Computed values

amorphous Si3N4 film surface with NH2 and NH site densities of 4.3 and 4.3 nm⁻², respectively, reaction Mo(CO)6 → Mo(CO)5* + CO at a full inhibitor layer of butylamine (bound by BuNH2 → C4H11N*; 1.7 per nm²), at a gas pressure of 10 Pa, in a 1.16 nm² simulation cell | transition-state theory on r2SCAN+rVV10 (remark: not checked against measurements; its edge-sharing tetrahedra may be unusually reactive; one patch of a glass that a learned potential made; the reference layer relaxed to a lower form; the slab has a lower form; with estimated vibrations) | log10 of the rate constant of desorption of the gaseous product in s⁻¹ (250 °C): 12.9 | log10 of the reaction probability per collision (250 °C): -9.4
NH3(ads) → NH2(ads) + H(ads) on MeCp-covered Ir(111) (1.9 MeCp/nm²), periodic surface cell of 1.61 square nanometres | rev-vdW-DF2 (remark: this method missed its lab check on clean surfaces' barriers) | activation barrier from the adsorbed reactant: 1.01 eV | reverse activation barrier from the separately adsorbed products: 0.83 eV